| compound | symmetry | case | theory | unit cell dimension a [Å] | unit-cell edge length c [Å] | ρ [g/cm^3] | mean distance to the closest neighbouring atom [Å] | minimum first-shell coordination distance d_min of In [Å] | maximum first-shell bond length around indium [Å] |
|---|---|---|---|---|---|---|---|---|---|
| MgGaInO4 | R3m | (0001) biaxial strain, ε = -1.5% | GGA-PBEsol | 3.295 | 25.67 | 5.631 | 1.978 | 2.181 | 2.200 |